DFT results

Q: What does r²SCAN give for LaYNi2Si4 [Amm2]?
A: The nearest-neighbour bond length d(Ni–Si) is 2.25 Å, the nearest-neighbour bond length d(Y–Si) is 3.06 Å and the nearest-neighbour bond length d(La–Si) is 3.09 Å.

Task: estimate the r²SCAN result for CuAuO2 [R-3m].
Answer: nearest-neighbour bond length d(Cu–O) 2.00 Å and nearest-neighbour bond length d(Au–O) 2.02 Å

Q: What does r2SCAN+rVV10 give for Sn8Sb4Te3 [C2/m]?
A: The nearest-neighbour bond length d(Sn–Sb) is 3.02 Å and the nearest-neighbour bond length d(Sn–Te) is 3.07 Å.

Q: What does r²SCAN give for U3Fe2Ge7 [Cmmm]?
A: The nearest-neighbour bond length d(Fe–Ge) is 2.31 Å and the nearest-neighbour bond length d(U–Ge) is 2.97 Å.

Task: estimate the r²SCAN result for Sc4Co2CuGa [R-3m].
Answer: nearest-neighbour bond length d(Sc–Cu) 2.75 Å, nearest-neighbour bond length d(Sc–Co) 2.77 Å and nearest-neighbour bond length d(Sc–Ga) 2.81 Å

Q: What does r²SCAN give for TiAu4Al [Cmmm]?
A: The Au–Au nearest-neighbor distance is 2.76 Å, the nearest-neighbour bond length d(Au–Al) is 2.77 Å and the nearest-neighbour bond length d(Ti–Au) is 2.77 Å.

Task: estimate the r²SCAN result for YGa2Ge [P4/mmm].
Answer: Ga–Ga nearest-neighbor distance 2.97 Å and nearest-neighbour bond length d(Y–Ge) 2.97 Å

Task: estimate the r2SCAN+rVV10 result for K3PmHo2Se6 [C2/m].
Answer: nearest-neighbour bond length d(Ho–Se) 2.86 Å, nearest-neighbour bond length d(Pm–Se) 2.93 Å and nearest-neighbour bond length d(K–Se) 3.23 Å

Q: What does r²SCAN give for La3Cd2As6 [C2/m]?
A: The nearest-neighbour bond length d(Cd–As) is 2.64 Å, the As–As nearest-neighbor distance is 2.90 Å and the nearest-neighbour bond length d(La–As) is 3.09 Å.

Q: What does r²SCAN give for K2Zn3S4 [Ibam]?
A: The nearest-neighbour bond length d(Zn–S) is 2.31 Å and the nearest-neighbour bond length d(K–S) is 3.31 Å.

Task: estimate the r2SCAN+rVV10 result for Cs2SnAs [Pbcm].
Answer: nearest-neighbour bond length d(Sn–As) 2.76 Å and nearest-neighbour bond length d(Cs–As) 3.60 Å

Q: What does r2SCAN+rVV10 give for InSb [P42/mnm]?
A: The nearest-neighbour bond length d(In–Sb) is 2.81 Å.

Q: What does r²SCAN give for BaAgF5 [P-1]?
A: The nearest-neighbour bond length d(Ag–F) is 1.91 Å and the nearest-neighbour bond length d(Ba–F) is 2.60 Å.

Q: What does r²SCAN give for CuAgAuZn [F-43m]?
A: The nearest-neighbour bond length d(Ag–Zn) is 2.69 Å, the nearest-neighbour bond length d(Cu–Ag) is 2.69 Å and the nearest-neighbour bond length d(Cu–Au) is 2.69 Å.

Task: estimate the r²SCAN result for TiCd [P4/nmm].
Answer: Cd–Cd nearest-neighbor distance 2.87 Å and Ti–Ti nearest-neighbor distance 2.87 Å

Task: estimate the r2SCAN+rVV10 result for Ag2SnAsTe4 [P2/m].
Answer: nearest-neighbour bond length d(Ag–Te) 2.92 Å, nearest-neighbour bond length d(As–Te) 2.95 Å and nearest-neighbour bond length d(Sn–Te) 3.02 Å

Task: estimate the r²SCAN result for MgZrCo2 [P4/mmm].
Answer: nearest-neighbour bond length d(Zr–Co) 2.69 Å and nearest-neighbour bond length d(Mg–Co) 2.75 Å

Q: What does r²SCAN give for YCo4Zn8 [I4/mmm]?
A: The Co–Co nearest-neighbor distance is 2.43 Å, the nearest-neighbour bond length d(Co–Zn) is 2.49 Å and the nearest-neighbour bond length d(Y–Zn) is 2.95 Å.

Task: estimate the r²SCAN result for Zr4CN3 [R-3m].
Answer: nearest-neighbour bond length d(Zr–N) 2.29 Å and nearest-neighbour bond length d(Zr–C) 2.30 Å

Task: estimate the r²SCAN result for ScGaS2 [P63/mmc].
Answer: nearest-neighbour bond length d(Sc–S) 2.59 Å and nearest-neighbour bond length d(Ga–S) 2.97 Å

Task: estimate the r2SCAN+U+rVV10 result for Na2TlMnCl6 [R3].
Answer: nearest-neighbour bond length d(Mn–Cl) 2.40 Å, nearest-neighbour bond length d(Tl–Cl) 2.60 Å and nearest-neighbour bond length d(Na–Cl) 2.63 Å

Task: estimate the r2SCAN+rVV10 result for C3H10CdCl2O2S [Pna21].
Answer: nearest-neighbour bond length d(H–O) 0.99 Å, nearest-neighbour bond length d(H–C) 1.09 Å, nearest-neighbour bond length d(O–S) 1.54 Å, nearest-neighbour bond length d(Cd–O) 2.35 Å and nearest-neighbour bond length d(Cd–Cl) 2.58 Å

Task: estimate the r²SCAN result for Nd2OsO5 [I4/m].
Answer: nearest-neighbour bond length d(Os–O) 1.92 Å and nearest-neighbour bond length d(Nd–O) 2.36 Å

Q: What does r2SCAN+U give for LiBaCeCl6 [P-31c]?
A: The nearest-neighbour bond length d(Li–Cl) is 2.61 Å, the nearest-neighbour bond length d(Ce–Cl) is 2.77 Å and the nearest-neighbour bond length d(Ba–Cl) is 3.09 Å.